Simulation summary

compound  space group  method  remark  result
SrHgBi  P63mc  HSE06 hybrid DFT  -  calculated E_g 0.00 eV
trigonal BeScBr  P-3m1  r2SCAN+rVV10  -  cell volume per atom 19.9 A^3/atom
tetragonal BaMg2Si2  I4/mmm  r2SCAN meta-GGA  -  spectral width of the hyperbolic region 0.00 eV; C*_ab 1; L* colour parameter 74; CIELAB red–green component 1; color coordinate b* -1; lowest plasma energy ħω_p over all polarisations 1.69 eV
Y2Zr3O9  P1  HSE06 hybrid DFT  without LO-TO splitting  maximum zone-center phonon frequency (no LO-TO splitting) 810 cm⁻¹